Simulation summary

Dy$_{2}$NiAs$_{2}$ (P6$_{3}$/mmc, No. 194) / r²SCAN / 11 component of the elastic stiffness tensor in Voigt notation: 183 GPa / 12 component of the elastic stiffness tensor in Voigt notation: 81.3 GPa / 13 component of the elastic stiffness tensor in Voigt notation: 69.1 GPa / 33 component of the elastic stiffness tensor in Voigt notation: 142 GPa / 44 component of the elastic stiffness tensor in Voigt notation: 66.6 GPa
Nb(AsF$_{6}$)F$_{4}$ (P$\bar{1}$, No. 2) / r²SCAN+rVV10 / 45 component of the elastic stiffness tensor in Voigt notation: -0.2 GPa / 46 component of the elastic stiffness tensor in Voigt notation: -0.6 GPa / 56 component of the elastic stiffness tensor in Voigt notation: -2.4 GPa
Ba3Ga2As4 (C2/m) / r²SCAN+rVV10 / 11 component of the elastic stiffness tensor in Voigt notation: 44.9 GPa / 12 component of the elastic stiffness tensor in Voigt notation: 25.5 GPa / 13 component of the elastic stiffness tensor in Voigt notation: 23.7 GPa / 22 component of the elastic stiffness tensor in Voigt notation: 70.1 GPa / 23 component of the elastic stiffness tensor in Voigt notation: 13.3 GPa / 33 component of the elastic stiffness tensor in Voigt notation: 86.7 GPa
CaGa$_{2}$S$_{4}$ (Cccm, No. 66) / r²SCAN / 11 component of the elastic stiffness tensor in Voigt notation: 138 GPa / 12 component of the elastic stiffness tensor in Voigt notation: 20.6 GPa / 13 component of the elastic stiffness tensor in Voigt notation: 21.0 GPa / 22 component of the elastic stiffness tensor in Voigt notation: 70.5 GPa / 23 component of the elastic stiffness tensor in Voigt notation: 19.9 GPa / 33 component of the elastic stiffness tensor in Voigt notation: 76.1 GPa